Calculated properties

According to r2SCAN+rVV10, rhombohedral ScCaTe2 (R-3m) has a density of states at the Fermi level of 0.56 per eV per atom.

According to DFT (r2SCAN), rhombohedral PtTi2N (R-3m) has a density of states at the Fermi level of 0.52 per eV per atom.